{"compound": "calcium orthotellurate", "space_group": "R-3", "method": "HSE06", "calculated minimum vertical gap between the valence and conduction bands [eV]": 5.90, "bandgap calculated with spin–orbit coupling (SOC) [eV]": 5.45, "calculated minimum direct band gap with spin-orbit coupling [eV]": 5.90}
{"compound": "thulium orthoferrite", "space_group": "Pnma", "method": "r²SCAN+U", "remark": "4f levels left out", "calculated minimum vertical gap between the valence and conduction bands [eV]": 2.71}